1. orthorhombic NaAgCl2 [Pmmn], 2/2 SL: PBEsol mass per unit volume 3.985 g/cc, avg. NN distance rNN 2.732 angstrom, lattice constant a 3.955 angstrom, unit-cell parameter b 5.516 angstrom, unit cell dimension c 7.707 angstrom, average distance between Na and its 6 nearest neighbours 2.786 angstrom
2. orthorhombic TaMo2 [Fmmm]: r²SCAN mass per unit volume 12.63 g/cc, avg. NN distance rNN 2.716 angstrom, lattice constant a 3.193 angstrom, unit-cell parameter b 4.583 angstrom, unit cell dimension c 13.40 angstrom, average distance between Ta and its 8 nearest neighbours 2.783 angstrom